According to HSE06 on r2SCAN geometries, P42/mnm SnO₂ with [W_Sn] = 1.7×10²¹ cm⁻³ (6.25% of Sn sites) (periodically repeated neutral dopants, lattice constants fixed at the undoped r2SCAN values, no SOC) (remark: not checked against measurements; dopant states pin the Fermi level, so the carrier count is an estimate) has a mean energy of the lowest minority-spin W d level in the conduction band (above the valence band edge) of 5.52 eV, a bottom of the lowest minority-spin W d level in the conduction band (above the valence band edge) of 5.48 eV, a top of the lowest minority-spin W d level in the conduction band (above the valence band edge) of 5.57 eV, a filling of the lowest minority-spin W d level in the conduction band of 0.0 % and a share on W of the lowest minority-spin W d level in the conduction band of 49 %.